* bixbyite Y2O3 exposing an adsorbate-free (111) plane, O atom (bonded to Mo, and to Y of the surface) of intact adsorbed MoO2Cl2, coverage 0.52 per nm²: r²SCAN ΔSCF on r²SCAN+rVV10 geometries (remark: its lab check passed, but had no case like this; partly dissociated, with a bond stretched by over 18%; at best metastable, as a reacted form is lower; less sure, as electrons probably drifted into a level that the hole pulls down) O 1s core-level binding energy (CLBE, from the surface's pre-adsorption vacuum level, aligned to one measured peak) 535.88 eV, O 1s relative binding energy (substrate line set to zero) 2.08 eV, final-state term of ΔEB(O 1s) relative to the substrate peak -0.21 eV
* Hf solute at the (10-12)[1-210] symmetrical tilt grain boundary in hcp Ru, most stable site, one solute atom per 0.69 nm²: r2SCAN r_min(Hf–Ru) measured from the solute 2.63 Å, atoms-in-molecules (AIM) charge of the Hf solute atom 1.66 e, Voronoi cell volume of the Hf solute 15.7 Å^3
* elementary reaction cyclo[C(CH2CH3)(SiI)CHCHCHCH]_ads → cyclo[C(CH2CH3)(Si)CHCHCHCH]_ads + I_ads over Ni/Si-terminated NiSi(010) (axis setting b < a < c): r²SCAN+rVV10//rev-vdW-DF2 (remark: not checked against measurements) ΔE_rxn (species adsorbed separately) -0.15 eV
* vapor-phase ligand metathesis of SnH3(CH3) with SiH4 giving SnH4 and SiH3CH3: PW6B95-D3(BJ)//ωB97X-D3(BJ) (remark: not checked against measurements) enthalpy of activation at 298 K (singlet pathway, from separated reactants) 259.5 kJ/mol
* cleavage of the Si–N bond of the silicon nitride cluster model Si(NH2)2(OH)-NHSiH3 by H3PO4 in aqueous solution, 6 further explicit waters, etchant at 1 mol/L, an alternative to the lowest path found, associative path: PBE0-D3(BJ)/SMD//B3LYP-D4 (remark: this method missed its lab check; rough, as a constrained structure stands in for a saddle; ωB97M-V's Si-N barriers are far below those from measured etch rates) effective activation Gibbs energy at 25 °C (maximum rise above the lowest preceding minimum, reactants included) 53.1 kJ/mol
* cubic HfN (hafnium nitride) in Fm-3m, no. 225, in shear on (110) along [1-10], other stresses relaxed: r2SCAN normal strain εn across the shear plane at γ = 1.4% 0.0 %, normal strain εn across the shear plane at γ = 3.5% 0.2 %, normal strain εn across the shear plane at γ = 7% 0.8 %
* amorphous In-Ga-Zn oxide (In:Ga:Zn = 10:1:1), O atom (bonded to 3 In at 2.00 to 2.12 Å), defect-free, quenched sample 7: r²SCAN with semicore states (remark: such values missed their lab check; a learned potential made the glass) C_Q(¹⁷O) 4.77 MHz
* zinc blende cadmium sulfide, rhodium substitutional on cadmium: HSE06 lowest stable charge state 0.00 e
* S-doped Si (Fd-3m, 3.12 at.% substitutional S, 1.5×10²¹ cm⁻³), periodic array of neutral dopants, at the undoped r2SCAN lattice, no spin-orbit coupling: HSE06 on r²SCAN geometries (remark: not checked against measurements) calculated bandgap of the undoped material 1.142 eV
* V single atom on defective free-standing 1H-WS2 monolayer with a four-atom vacancy (1 W + 3 neighbouring S) cut from the upper side: r²SCAN+rVV10 (remark: this method missed its lab check) adsorption energy at the most stable site, relative to the isolated atom (positive = bound) 6.49 eV, energy at the most stable site relative to bulk V -1.58 eV, energy relative to an adatom on the pristine sheet at its deepest site -4.55 eV
* bare CoSi2(111), ending in a Si-Co-Si trilayer, ordered monolayer of the thiol C18H38S (R-SH → RS* + ½ H2, R = octadecyl), 5.47 molecules per nm², 2 per cell: r²SCAN+rVV10 on rev-vdW-DF2 geometries (remark: not checked against measurements) ΔE_rxn per molecule (vs uncoated surface + gas, negative if favourable) -1.72 eV, substrate work function before coating 5.33 eV
* the aqueous reaction H2O2 + GeH(GeH3)(SiH3)2 → H2O + Ge(OH)(GeH3)(SiH3)2, undissociated molecules at 1 mol/L in pure water, no explicit solvent: PBE0-D3(BJ)/SMD//B3LYP-D4 (remark: checked against only a few measurements) ΔG_rxn at 25 °C -339.3 kJ/mol
* encounter complex in the gas-phase protolytic reaction of MoOCl2F2 with HF yielding MoOClF3 and HCl, singlet: ωB97X-D3(BJ) Mo-Cl bond length (bond that breaks during the reaction) 2.32 Å, MBO of the Mo–Cl bond that breaks in the reaction 0.97, H-F bond length (bond that breaks during the reaction) 0.94 Å, MBO of the H–F bond that breaks in the reaction 0.91, Mo-F internuclear distance for the bond formed in going from reactants to products 2.55 Å, Mayer bond order of the Mo–F bond formed in the reaction 0.20
* cubic GaSb (gallium antimonide) in F-43m, no. 216, S_Sb at the Ga core of the 90° Shockley partial dislocation, Burgers vector 1/6⟨112⟩, line along ⟨110⟩, glide plane (111), core structure: glide set, with the double-period reconstruction, one defect per 17.3 Å of line: dielectric-dependent r²SCAN hybrid on r²SCAN geometries (remark: the same calculation in r2SCAN missed its lab check in Si; includes the potential of a charged line, which depends on the cell; an electronic state is unsure) binding energy to the dislocation in charge state +1 (positive = attractive) 0.68 eV
* 4H-silicon carbide, complex of interstitial fluorine and a scandium substitutional on silicon, in its lowest form at each charge: HSE06 (remark: not checked against measurements) relaxation volume (charge state +1, electron reservoir at the VBM) 18.5 Å^3, defect relaxation volume in charge state +1 at EF = E_CBM 18.9 Å^3, dE_f/dε_∥ ((001) biaxial strain, tension positive, charge state +1, EF = E_VBM) -434 meV/%, strain sensitivity of the defect formation energy under [100] uniaxial tensile stress, signed minimum over orientations (q = +1, Fermi level at VBM) -176 meV/%, maximum strain derivative of the defect formation energy over orientations, uniaxial tension along [100], charge state +1, Fermi level at the VBM -164 meV/%
* the reaction NiH(tmeda)Cl* → Ni(tmeda)Cl* + H* on Ni(111), tmeda: tetramethylethylenediamine: harmonic transition-state theory on r²SCAN+rVV10//rev-vdW-DF2 (remark: the same calculation in rev-vdW-DF2 missed its lab check on barriers) log10 of the forward rate constant in s⁻¹ at 200 °C 10.7, log10 of the forward rate constant in s⁻¹ at 300 °C 11.1, log10 of the forward rate constant in s⁻¹ at 400 °C 11.4, common logarithm of the rate constant of the back reaction in s⁻¹ per site, at 300 °C and unit coverages 11.3
* H interstitial in amorphous In-Zn-O (In:Zn = 1:1), 162-atom sample no. 6: HISS + transition-state theory with r²SCAN prefactors (remark: a learned potential made the glass; the activation energy is too high, to judge by measurements) base-10 logarithm of the defect diffusivity in cm²/s at 100 °C in the +1 charge state -17.4
* overall W(s) deposition reaction from WCl6(g) and 2 NH3(g), releasing N2(g) and 6 HCl(g): r²SCAN+rVV10//rev-vdW-DF2 (remark: this method missed its lab check, putting depositions too far uphill) reaction energy from total electronic energies 3.14 eV, Gibbs reaction energy at 200 °C, all gases at 1 bar each -0.14 eV, Gibbs reaction energy at 300 °C, all gases at 1 bar each -0.69 eV, Gibbs reaction energy at 400 °C, all gases at 1 bar each -1.25 eV
* F diffusion along the coincidence interface of Rh(111) with N-terminated wurtzite AlN(000-1), matched at 4:3 surface cells, rotated by 30°, AlN strained by -0.1% and -0.1%: r2SCAN (remark: this method missed its lab check; an idealized interface) energy difference between substitutional F and the most stable state of F there 0.29 eV, excess energy of the F_Rh–V_Rh defect complex over the most favorable F state there 0.00 eV
* hydroxylated m-HfO2(-111) with 2.3 terminal and 2.3 bridging OH groups per nm², band of the symmetric Mo-O stretch of O bonded to Hf and Mo (one mode per cell) at the reacting site after the step O-H* + MoO2Cl2 → O-MoO2Cl* + HCl, 1.3 nm² cell: PBEsol (remark: not checked against measurements; the product may have lower forms) integrated IR absorption intensity per cell, polarised along the surface normal 50 km/mol
* gas-phase dissociation Zr(GeH3)(NMe2)3⁺ → Zr(NMe2)3⁺ + GeH3: ωB97M-V//ωB97X-D3(BJ) (remark: not checked against measurements) dissociation energy D_0 0.71 eV
* an extra Ag atom in amorphous sp²-bonded BN, charge +1, Fermi level at mid-gap, mean over cells' lowest sites: DD-PBE0 on r²SCAN geometries (remark: not checked against measurements; the glass is a bond-switching model; the glass settled further in some cells) solution energy relative to a free Ag atom -1.55 eV
* regular Si atom (as a self-trapping site) near the interface of SiO2 on Si(001) (model 2), 4.9 Å into the amorphous SiO2 from interface 2, at a site bonded to 4 O: TASK (remark: one site in one model; shallow levels aren't counted) charge state stable for all Fermi levels in the Si band gap 0.00 e
* water attack on the SiN_x model cluster SiF3-NHSiH3 in the aqueous phase with rupture of the Si–N bond, no further explicit waters, etchant at 1 mol/L, associative path: ωB97M-V/C-PCM//B3LYP-D4 (remark: this method missed its lab check; the change with temperature is unreliable; ωB97M-V's Si-N barriers are far below those from measured etch rates) log₁₀(k_TST/s⁻¹) per bond (pure H₂O, 80 °C) -3.3, log₁₀(k_TST/s⁻¹) per bond (pure H₂O, 160 °C) -1.2
* cubic ordered In0.25Al0.75As in P-43m, no. 215, interstitial phosphorus, an ordered alloy: r²SCAN with HSE06 band edges (remark: a lower state may be missing) charge-state transition level (+1/-1) referenced to the VBM 1.22 eV, charge-state transition level (+1/-1) under the CBM 0.93 eV
* α-quartz silica in P3221, no. 154, complex of a hafnium substitutional on silicon and a hafnium substitutional on silicon, charge +1, spin 1/2, about C1 symmetry, nucleus: Si with 4 O at 1.61 Å, 4.22 Å from the atom with the most spin: PBEsol on HSE06 geometries (remark: the isotropic part lacks core polarization) Si-29 contact hyperfine constant -0.08 MHz, A_dip(²⁹Si) (A∥ = A_iso + 2A_dip) -0.25 MHz
* Al4Sb3As in P-43m, Ir on Al's site, an ordered alloy: G0W0@r²SCAN + r²SCAN+rVV10 relaxation energies (remark: spin-orbit coupling matters here, and is left out; less sure for a partly filled d or f shell; a lower state may be missing; not converged with the cell's size; not checked against measurements) charge-state transition level (+1/0) referenced to the VBM 0.53 eV, charge-state transition level (0/-1) referenced to the VBM 1.25 eV
* CoCl adsorbed on Al/Co-terminated CoAl(110) precovered with 17.6 Co per nm², 0.91 nm² cell: RPBE//rev-vdW-DF2 (remark: the same calculation in rev-vdW-DF2 missed its lab check on clean surfaces; may include the slab's own magnetism; an adsorbed state may be short-lived) formation energy referenced to solid Co and gas-phase HCl and H2 -0.43 eV
* gaseous Cu(nacnac)(N2), name: (N,N'-dimethyl-2,4-pentanediiminato)(dinitrogen)copper: B2GP-PLYP-D3(BJ)//ωB97X-D3(BJ) (remark: not checked against measurements; spin-contaminated) first vertical ionization energy 6.84 eV, IP_ad 6.75 eV
* aqueous cleavage of the Si-O bond of Si(OH)2-O in the ring Si(OH)2O(SiH2O)4 (a cluster model of SiO2) by HF with HCl, 3 further explicit waters, etchant at 1 mol/L, its parts already together, associative path: r²SCAN-D4/SMD//B3LYP-D4 (remark: this method missed its lab check) G(reactant complex) − G(separated reactants) at 25 °C 13.3 kJ/mol, relative Gibbs energy of TS1 (Si-F bond forming and H transfer, 25 °C, separated reactants taken as zero) 54.7 kJ/mol, free energy of intermediate 1 (adduct) at 25 °C with respect to the separated reactants 39.6 kJ/mol, G_rel of intermediate 2 (adduct, 25 °C, reference: reactants at infinite separation) 36.7 kJ/mol, G_rel of the 3rd TS (Si-O bond-breaking step, T = 25 °C, zero at isolated reactants) 41.8 kJ/mol, G(product complex) − G(separated reactants) at 25 °C 0.4 kJ/mol
* H-covered Ge(001)-2×1 whose top layer is Si, reaction H* + H* → H2(g) (recombinative desorption) at neighbouring atoms of two dimers in one row (Si-H and Si-H), 2.56 nm² cell: HSE06-D3(BJ)//r²SCAN+rVV10 (remark: not checked against measurements) overall reaction energy, products separated 2.31 eV, E_rxn, adsorbed final state, no desorption 2.23 eV, energy of desorption of the gaseous product 0.08 eV
* hydroxylated hexagonal La2O3(0001) surface with 10.0 OH/nm², reaction O-H* + O-AlMeCl* → (O)2AlCl* + CH4 (later ligand exchange; following O-H* + AlMe2Cl → O-AlMeCl* + CH4; the grafted Al is bonded to one O and one OH of the surface), 1.20 nm² cell: r²SCAN+rVV10 zero-point correction to the activation barrier -0.11 eV, zero-point energy correction to the reaction energy to the separated products -0.03 eV